* a-InZnO (In:Zn = 5:1), In atom (bonded to 5 O; 3.76 Å from the defect) at interstitial H (charge -1; as a hydroxyl; nearest metals Zn at 2.5 Å, In at 2.6 Å, In at 2.6 Å, In at 2.7 Å and In at 3.1 Å): r²SCAN (remark: not checked against measurements; a learned potential made the glass; it may ionize in a larger cell; metals trap two of the electrons, and in HSE06 such forms are almost never as stable as charge +1; includes a lasting rearrangement of the glass; without the cell's charged background, about 0.2 eV higher per unit of positive charge; with the core hole its sign may differ) In 1s binding energy shift without final-state effects, relative to the In average in the defect-free film 0.38 eV, defect-induced initial-state shift in the In 1s binding energy of the same atom -0.05 eV